{"compound": "TaW5Nb2", "space_group": "I4/mmm", "method": "AM05", "calculated energy band gap [eV]": 0.0}
{"compound": "L12 TiPt3", "space_group": "Pm-3m", "system": "at 12 GPa", "method": "DFT-LDA", "calculated energy band gap [eV]": 0.0}